## orthorhombic TaSbO₄ (Pna2₁)
r2SCAN results
n-type DOS effective mass: 2.1 m0
effective density of states in the conduction band at 300 K: 7.4e+19 cm⁻³
spacing of the two lowest CBs: 0.00 eV
effective mass (holes): 3.0 m0
hole DOS effective mass: 6.0 m0
effective density of states in the valence band at 300 K: 3.7e+20 cm⁻³

## orthorhombic SnIn₂Ir₃Y₃ (Amm2)
r2SCAN results
occupation n_5p per In atom: 2.1
In 5p-band center vs. E_F (occupied states): -2.88 eV
occupation n_5s per Sn atom: 1.3
Sn 5s-band center vs. E_F (occupied states): -8.11 eV
occupation n_5p per Sn atom: 2.7
Sn 5p-band center vs. E_F (occupied states): -3.37 eV

## tetragonal CuPt₆Sc (P4/mmm)
r2SCAN results
unscreened plasma energy of the conduction electrons: 5.50 eV
minimum unscreened plasma energy over polarizations: 5.22 eV
absorptance averaged over the solar spectrum in the opaque limit: 33 %
daylight transmittance of a 10 nm film: 15 %
width of the photon-energy range with hyperbolic dispersion: 0.00 eV
average interband ε₂ between 800 and 2500 nm: 47

## double perovskite IrZnLa₂O₆
r2SCAN results
effective electron mass at 13° to the c direction: 1.6 m0
conduction-band effective mass 13° off the bc-plane normal: 4.4 m0
effective mass of electrons along the crystallographic b axis: 9.5 m0

## SrPdAgIn (R3m)
r2SCAN results
magnitude of the In quadrupole coupling constant: 362 MHz
max. NQR freq. (In): 60.3 MHz

## tetragonal Fe₃TiHf₂ (P4/mmm)
r2SCAN results
logarithmic derivative of the magnetic moment with respect to volume: 11.6
modulus of hydrostatic compression: 149 GPa

## Mn2FeNiN (P4/mmm)
r²SCAN+SOC results
MAE per unit volume: -0.68 MJ/m³
E_MAE: -0.062 meV per magnetic atom
total spin magnetisation (μ₀M_spin): 2.13 T

## tetragonal Sn₆YCa (P4/mmm)
r2SCAN results
occupation n_4d per Y atom: 2.2
Y 4d-band center vs. E_F (occupied states): -2.90 eV
occupation n_5s per Sn atom: 1.6
Sn 5s-band center vs. E_F (occupied states): -7.10 eV
occupation n_5p per Sn atom: 2.6
Sn 5p-band center vs. E_F (occupied states): -3.16 eV

## triclinic Ni₂P₂Se₃S₃ (P1)
r²SCAN+rVV10 results
P–S nearest-neighbor distance: 2.04 Å
P–Se nearest-neighbor distance: 2.19 Å
Ni–S nearest-neighbor distance: 2.43 Å

## rhombohedral PaSc₃Li₄S₈ (R3̄m)
r2SCAN results
worst-axis ρ_0λ: 46.5 ×10⁻¹⁶ Ω m²

## tetragonal ZnAl₂Se₄ (zinc aluminum selenide) (P4̄2m)
r²SCAN shifted to the HSE06 gap results
zero-frequency electronic refractive index: 2.39
high-frequency dielectric constant: 5.70
index of refraction at 589 nm: 2.51
long-wavelength birefringence: 0.012
birefringence at 589 nm: 0.010
constringence: 15

## orthorhombic RhNiGe (Pnma)
r2SCAN results
Ni 3d PDOS at E_F (states/eV/Ni atom): 0.79
Rh 4d PDOS at E_F (states/eV/Rh atom): 0.82
Ge 4s PDOS at E_F (states/eV/Ge atom): 0.041
Ge 4p PDOS at E_F (states/eV/Ge atom): 0.28